{"formula": "Rh(acac)(CO)₂* → Rh(CO)₂* + acac* (acac = acetylacetonate) on Rh(111) with a preadsorbed CH₃ layer of 6.4 per nm²", "case": "1.57 nm² cell, acac: acetylacetonate", "xc": "harmonic transition-state theory on optB88-vdW//rev-vdW-DF2", "remark": "the same calculation in rev-vdW-DF2 missed its lab check on clean surfaces' barriers; DFT didn't follow the whole path; may be too fast, as any rise to the separated fragments isn't counted", "log10(k1/s⁻¹), forward step, T = 200 °C": -19.6, "log10(k1/s⁻¹), forward step, T = 300 °C": -14.2, "log10(k1/s⁻¹), forward step, T = 400 °C": -10.4}
{"formula": "dissociation of adsorbed H₂O into adsorbed OH and H on CH₂CHCH₂-precovered Ir(111) (2.9 CH₂CHCH₂ per nm²)", "case": "periodic surface cell of 1.03 square nanometres", "xc": "harmonic transition-state theory on r²SCAN+rVV10//rev-vdW-DF2", "remark": "the same calculation in rev-vdW-DF2 missed its lab check on clean surfaces' barriers", "log10(k1/s⁻¹), forward step, T = 200 °C": 6.0, "log10(k1/s⁻¹), forward step, T = 300 °C": 6.8, "log10(k1/s⁻¹), forward step, T = 400 °C": 7.3, "log10 of the site-normalized backward rate constant in s⁻¹ at unit coverages, 300 °C": 6.4}